* V3MnFe2 in P-3m1: r2SCAN formation enthalpy -0.12 eV per atom
* orthorhombic Pb$_{5}$O$_{4}$ in Pmmn: r2SCAN+rVV10 formation enthalpy -1.12 eV per atom
* Cu1 F2 Mg1 O1 in P2/m: r2SCAN formation enthalpy -2.55 eV per atom
* monoclinic ZrW$_{2}$O$_{7}$ in P2$_{1}$: r2SCAN+rVV10 formation enthalpy -2.68 eV per atom
* hexagonal Ti$_{2}$Ta$_{3}$Nb$_{4}$WS$_{16}$ in P$\bar{6}$m2: r2SCAN+rVV10 formation enthalpy -1.37 eV per atom
* orthorhombic SrMn$_{3}$HfN$_{5}$ in Cmcm: r2SCAN formation enthalpy -0.95 eV per atom
* TaNb2C2 in R-3m, no spin: r2SCAN formation enthalpy -0.65 eV per atom
* rhombohedral B$_{4}$C: SCAN formation enthalpy -0.05 eV per atom; vs lab value: formation enthalpy -71.58 kJ/mol (298 K)